We ran r2SCAN on ZrPtSn in F-43m (temperature: 300) and found that its relative weight of four-phonon processes in the scattering of heat-conducting phonons at 300 K (r2SCAN Boltzmann transport) is 5 %, its phonon MFP at 50% of cumulative κL at 300 K from the Boltzmann transport equation with r2SCAN is 62.0 nm and its lattice thermal conductivity enhancement on isotopic purification at 300 K (r2SCAN) is 5.4 %. When IrPS in P213 (temperature: 300) is calculated with r2SCAN, the relative weight of four-phonon processes in the scattering of heat-conducting phonons at 300 K (r2SCAN Boltzmann transport) is 2 % and the phonon MFP at 50% of cumulative κL at 300 K from the Boltzmann transport equation with r2SCAN is 250.9 nm. When SrB2S4 in I422 (temperature: 300) is calculated with r2SCAN, the relative weight of four-phonon processes in the scattering of heat-conducting phonons at 300 K (r2SCAN Boltzmann transport) is 8 % and the phonon MFP at 50% of cumulative κL at 300 K from the Boltzmann transport equation with r2SCAN is 28.2 nm. We ran r2SCAN+rVV10 on β-SrBr2 in Fm-3m (temperature: 300) and found that its relative weight of four-phonon processes in the scattering of heat-conducting phonons at 300 K (r2SCAN Boltzmann transport) is 10 % and its phonon MFP at 50% of cumulative κL at 300 K from the Boltzmann transport equation with r2SCAN is 8.3 nm. When Lu2Ge2O7 in P4_12_12 (temperature: 300) is calculated with r2SCAN, the relative weight of four-phonon processes in the scattering of heat-conducting phonons at 300 K (r2SCAN Boltzmann transport) is 7 % and the phonon MFP at 50% of cumulative κL at 300 K from the Boltzmann transport equation with r2SCAN is 54.6 nm. We ran r2SCAN+rVV10 on CsIBr2 in Pnma (temperature: 300) and found that its relative weight of four-phonon processes in the scattering of heat-conducting phonons at 300 K (r2SCAN Boltzmann transport) is 18 % and its phonon MFP at 50% of cumulative κL at 300 K from the Boltzmann transport equation with r2SCAN is 4.1 nm. We ran r2SCAN on Ca3Ir(CN)3 in P63/m (temperature: 300) and found that its relative weight of four-phonon processes in the scattering of heat-conducting phonons at 300 K (r2SCAN Boltzmann transport) is 17 % and its phonon MFP at 50% of cumulative κL at 300 K from the Boltzmann transport equation with r2SCAN is 21.4 nm. When NiSi3P4 in P-43m (temperature: 300) is calculated with r2SCAN, the relative weight of four-phonon processes in the scattering of heat-conducting phonons at 300 K (r2SCAN Boltzmann transport) is 5 % and the phonon MFP at 50% of cumulative κL at 300 K from the Boltzmann transport equation with r2SCAN is 168.0 nm. We ran r2SCAN on chalcopyrite CuGaS2 (temperature: 300) and found that its relative weight of four-phonon processes in the scattering of heat-conducting phonons at 300 K (r2SCAN Boltzmann transport) is 13 % and its phonon MFP at 50% of cumulative κL at 300 K from the Boltzmann transport equation with r2SCAN is 218.9 nm. When CaHgSn2O6 in Pmn21 (temperature: 300) is calculated with r2SCAN, the relative weight of four-phonon processes in the scattering of heat-conducting phonons at 300 K (r2SCAN Boltzmann transport) is 16 % and the phonon MFP at 50% of cumulative κL at 300 K from the Boltzmann transport equation with r2SCAN is 32.0 nm. We ran r2SCAN on RbInBr2F2 in P4/mmm (temperature: 300) and found that its relative weight of four-phonon processes in the scattering of heat-conducting phonons at 300 K (r2SCAN Boltzmann transport) is 19 % and its phonon MFP at 50% of cumulative κL at 300 K from the Boltzmann transport equation with r2SCAN is 3.4 nm. We ran r2SCAN on half-Heusler ZrCoAs (temperature: 300) and found that its relative weight of four-phonon processes in the scattering of heat-conducting phonons at 300 K (r2SCAN Boltzmann transport) is 8 % and its phonon MFP at 50% of cumulative κL at 300 K from the Boltzmann transport equation with r2SCAN is 39.8 nm. When Si3O4NF in Cm (temperature: 300) is calculated with r2SCAN, the relative weight of four-phonon processes in the scattering of heat-conducting phonons at 300 K (r2SCAN Boltzmann transport) is 33 % and the phonon MFP at 50% of cumulative κL at 300 K from the Boltzmann transport equation with r2SCAN is 12.7 nm. When Sr3UO6 in P21/c (temperature: 300) is calculated with r2SCAN, the relative weight of four-phonon processes in the scattering of heat-conducting phonons at 300 K (r2SCAN Boltzmann transport) is 25 % and the phonon MFP at 50% of cumulative κL at 300 K from the Boltzmann transport equation with r2SCAN is 10.1 nm. When SrMgGe2O6 in C2/c (temperature: 300) is calculated with r2SCAN, the relative weight of four-phonon processes in the scattering of heat-conducting phonons at 300 K (r2SCAN Boltzmann transport) is 4 % and the phonon MFP at 50% of cumulative κL at 300 K from the Boltzmann transport equation with r2SCAN is 36.2 nm. When CoPS in Pmn2_1 (temperature: 300) is calculated with r2SCAN, the relative weight of four-phonon processes in the scattering of heat-conducting phonons at 300 K (r2SCAN Boltzmann transport) is 4 % and the phonon MFP at 50% of cumulative κL at 300 K from the Boltzmann transport equation with r2SCAN is 79.5 nm.